## NdAgTe2 in P-421m, tetragonal
r2SCANh results
high-frequency dielectric constant: 8.88
lowest optical phonon frequency ω_opt(Γ): 39 1/cm
maximum phonon frequency ω_max at Γ (with NAC): 175 1/cm